{"compound": "trigonal BaAl₂Ti₂O₈", "space_group": "#147", "system": "T/K = 300", "method": "DFT-r2SCAN", "κ_lat (a axis) [W/m·K]": 4.3, "κL,b [W/m·K]": 4.3, "lattice thermal conductivity along [001] [W/m·K]": 2.4}
{"compound": "rhombohedral aluminum fluoride", "system": "holes in the valence band", "method": "PBEsol on HSE06 bands + spin-orbit coupling", "remark": "At their thermal speed the carriers would travel less than 0.5 nm between collisions, so transport in bands, which the calculation assumes, doesn't hold", "highest phonon energy ħω_max [meV]": 101}